tetragonal Fe$_{6}$PtGe [P4/mmm, no. 123], -2.4% uniaxial strain along [001]
functional: PBE
total magnetic moment per atom: 1.81 μB per atom

rhombohedral Sb$_{2}$Se$_{2}$Te [R3m, no. 160]
functional: GW (G₀W₀@PBE)
remark: doubtful: the step to a band edge, which was taken from another method's bands, may not hold here
theoretical direct band gap: 0.245 eV